a-InGaO (In:Ga = 1:1), O atom (bonded to 3 In and 1 Ga; to 2 In and 1 Ga without the defect; 2.74 Å from the defect) at interstitial H (charge -1; as H on metal; nearest metals Ga at 1.5 Å, Ga at 1.7 Å, Ga at 2.9 Å, In at 3.0 Å and In at 3.3 Å) | DFT-r2SCAN (remark: not checked against measurements; a learned potential made the glass; usually not the lowest form at this charge; without the cell's charged background, about 0.2 eV higher per unit of positive charge; with the core hole its sign may differ) | initial-state O 1s core-level binding energy shift relative to the O average in the defect-free film: 0.01 eV | O 1s BE shift (initial state only, same atom, defective minus pristine): 0.04 eV
In-Ga-Zn oxide (amorphous, 2:3:1 metal atomic ratio), O atom (bonded to 1 In, 2 Ga and 1 Zn; to 1 In and 2 Ga without the defect; 2.62 Å from the defect) at interstitial H (charge -1; as H on metal; nearest metals Ga at 1.7 Å, Zn at 1.8 Å, Ga at 2.7 Å, Ga at 3.1 Å and In at 3.2 Å) | DFT-r2SCAN (remark: not checked against measurements; a learned potential made the glass; usually not the lowest form at this charge; without the cell's charged background, about 0.2 eV higher per unit of positive charge; with the core hole its sign may differ) | initial-state O 1s core-level binding energy shift relative to the O average in the defect-free film: 0.13 eV | O 1s BE shift (initial state only, same atom, defective minus pristine): 0.13 eV
a-InGaO (In:Ga = 3:1), O atom (bonded to 4 In; 2.60 Å from the defect) at an O vacancy (charge 0; the missing O was bonded to 4 In; nearest metals In at 1.8 Å, In at 2.0 Å, In at 2.4 Å, In at 2.6 Å and In at 3.3 Å) | DFT-r2SCAN (remark: not checked against measurements; a learned potential made the glass; it may ionize in a larger cell; with the core hole its sign may differ) | initial-state O 1s core-level binding energy shift relative to the O average in the defect-free film: 0.53 eV | O 1s BE shift (initial state only, same atom, defective minus pristine): 0.27 eV
a-InZnO (In:Zn = 2:1), O atom (bonded to 3 In and 2 Zn; 2.76 Å from the defect) at an O vacancy holding one H (charge +1; as H on metal; the missing O was bonded to 3 In; nearest metals In at 2.0 Å, In at 2.3 Å, In at 2.4 Å, In at 3.1 Å and In at 3.2 Å) | DFT-r2SCAN (remark: not checked against measurements; a learned potential made the glass; the structure isn't a minimum in HSE06; without the cell's charged background, about 0.2 eV higher per unit of positive charge; with the core hole its sign may differ) | initial-state O 1s core-level binding energy shift relative to the O average in the defect-free film: 0.41 eV | O 1s BE shift (initial state only, same atom, defective minus pristine): 0.20 eV